DFT results

- zinc-blende gallium monoarsenide in No. 216, tantalum at an interstitial site, charge +1, spin 1, about C3v symmetry, nucleus: Ga with 4 As at 2.44 to 2.48 Å, 4.75 Å from the atom with the most spin, mean of 3 alike: PBEsol on HSE06 geometries Voronoi spin population of the atom 0.008 electrons